DFT results

At the rev-vdW-DF2 level, ordered SnSe₀.₅S₁.₅ in R3̄m, rhombohedral shows an energy relative to the composition-weighted average of SnS₂ and SnSe₂ in their Fd3̄m forms of 2.488 meV atom⁻¹.